Computed values

orthorhombic HgTe (Pnnm, #58) | the study of doping limits (r2SCAN+rVV10, against HSE06's band edges) | E$_{pin}$(p-type) − E$_{VBM}$ -0.17 eV | n-type Fermi-level pinning position below the conduction band edge -0.11 eV
monoclinic Pb$_{6}$Zr$_{5}$Se$_{16}$ (C2/m, #12) | a learned potential, on slabs that it relaxed and DFT didn't | ⟨γ⟩_Wulff (MLIP-relaxed slabs, not DFT-relaxed) 0.34 J m-2 | area fraction of the dominant facet family in the Wulff shape (MLIP-relaxed slabs, no DFT relaxation) 54 % | Wulff shape flatness (MLIP-relaxed slabs, no DFT relaxation) 2.49 | Wulff shape elongation (MLIP-relaxed slabs, no DFT relaxation) 1.11 | sphericity Ψ of the Wulff construction from slabs optimized with a machine-learned interatomic potential and not with DFT 0.78
Tl4In3AlS8 (Cc) | HSE06 with spin-orbit coupling where it matters, at 300 K | valence-band DOS effective mass m$_{d}$* from HSE06 0.57 mₑ
triclinic Ni$_{13}$OsZn$_{6}$Ga$_{4}$ (P1, #1) | r2SCAN | G-modulus 69 GPa | Young's modulus E 185 GPa
PbThI6 (P-31c), interstitial H | r2SCAN+rVV10, against HSE06's band edges | donor ionization energy 2.24 eV | acceptor CTL w.r.t. VBM 1.62 eV | trap depth of the deepest defect level, relative to the nearest band edge 1.62 eV | H⁺ interstitial formation energy at the top of the valence band (chemical potential from H$_{2}$ gas) 0.38 eV
rhombohedral TiVO$_{3}$ (R$\bar{3}$, #148), neutral Va$_{O}$ defect | r2SCAN | change in total supercell magnetisation on introducing a vacancy 0.00 Bohr magnetons
LaBe12Si (Fm-3c) | r2SCAN | compression modulus 109 GPa
Pt3Zn (R-3m) | r2SCAN | density ρ 18.23 g cm⁻³ | E$_{coh}$ per atom 4.91 eV atom⁻¹ | electronic density of states at the Fermi level N(E$_{F}$) 0.77 per eV per atom
FePd3 (P-3m1), (20-21) surface | r2SCAN | E$_{surf}$ 1.53 J m-2
trigonal Gd$_{2}$YO$_{3}$ClF$_{2}$ (P$\bar{3}$m1, #164) | r2SCAN+rVV10 | G-modulus 33 GPa | Young's modulus E 86 GPa
Ba15EuSc16O40 (Pm) | r2SCAN | density ρ 5.30 g cm⁻³ | E$_{compound}$ − E$_{competing}$ phases 26 meV/atom | E$_{coh}$ per atom 6.35 eV atom⁻¹
hexagonal Zn$_{3}$Ga$_{2}$N$_{4}$ (10$\bar{1}$0) surface (P6$_{3}$/mmc, #194) | r2SCAN | E$_{surf}$ 1.56 J m-2